First-principles data

Formula & Space group & System & Method & Remark & Result \\
\hline
Ba2AuSi & R3m & - & PET-MAD-S 1.6 (machine-learned potential) & - & Hill shear modulus 10.79 GPa; Young's modulus (Voigt–Reuss–Hill average) 26.86 GPa; elastic constant C$_{11}$ 51.01 GPa; elastic constant C$_{12}$ 6.45 GPa; elastic constant C$_{13}$ 3.71 GPa; elastic constant C$_{33}$ 32.44 GPa \\
Ti$_{3}$TaCo$_{4}$Si$_{4}$ & #25 & - & HISS & - & calculated energy gap 0.0 eV \\
Ge$_{4}$SnSiN$_{8}$ & #160 & - & B3LYP & - & calculated energy gap 3.2 eV \\
FeMn$_{2}$S$_{4}$ & #8 & Mn-site Zn (ZnMn) (6-fold site), 1 in every 8 substituted & PBEsol & doubtful & a-axis length 11.86 angstrom; unit-cell parameter b 6.758 angstrom; unit-cell edge length c 6.817 angstrom; mean distance between the dopant and its 6 nearest neighbours 2.440 angstrom; ΔV$_{atom}$/V$_{atom}$ 0.926 % \\
Rb3AuBr2 & Immm & - & DD-r²SCANH & - & calculated energy gap 5.2 eV \\
ordered GaSe$_{0.75}$S$_{0.25}$ & #187 & - & GW (G0W0 from r²SCAN) & - & calculated widest gap in the density of states around E$_{F}$ 2.011 eV; calculated gap between the highest occupied and lowest unoccupied levels 2.011 eV \\
K$_{2}$AuMnBr$_{6}$ & #2 & K-site Cs (CsK), 1 in every 6 substituted & HSE06 & doubtful & calculated widest gap in the density of states around E$_{F}$ 1.785 eV \\
Ni$_{2}$AlB$_{2}$ & #10 & - & PBEsol & - & density of electronic states g(E) within roughly 0.4 eV on either side of the Fermi level 0.254 states/eV per atom \\
La$_{3}$Au$_{8}$Al$_{3}$ & #2 & neutral Au-site vacancy (VAu) (site 3 of 4), 28-site supercell & r²SCAN+SOC & - & density of electronic states g(E) within roughly 0.4 eV on either side of the Fermi level 0.509 states/eV per atom \\
Ti$_{2}$VSe$_{6}$ & #12 & two-dimensional (2D) nanosheet, 1 layer thick & optB88-vdW & - & density of electronic states g(E) within roughly 0.2 eV on either side of the Fermi level 0.503 states/eV per atom; spin polarization near E$_{F}$ 74.82 %; largest local magnetic moment (spin contribution) 1.210 Bohr magnetons \\
Zr$_{3}$S$_{2}$Se$_{4}$ & #12 & two-dimensional (2D) nanosheet, 1 layer thick & LDA & - & E$_{vac}$ − E$_{VBM}$ 6.0 eV \\
HfNb$_{2}$Mo & #123 & - & PET-MAD-S 1.6 (machine-learned potential) & - & lowest optical phonon frequency at Γ (imaginary shown as negative) 103.1 1/cm \\
Au$_{5}$Cu$_{4}$Ge & #123 & (101) surface plane, 12.2 Å slab & SOGGA & - & electron work function 4.6 eV \\
Ta4WC5 & C2/m & (100) surface, 13.5 Å film & PBEsol & - & density of electronic states g(E) within roughly 0.2 eV on either side of the Fermi level 0.441 states/eV per atom \\
MgZn2Te3 & Cmc21 & (110) surface, 12.8 Å film & HISS & - & electron affinity 3.0 eV \\
Sc$_{5}$Se$_{4}$ & #87 & neutral Sc-site vacancy (VSc) (4-fold site), scandium-rich, 27 atoms/cell & PET-OMat-S (machine-learned potential) & - & E$_{form}$ 0.6 eV \\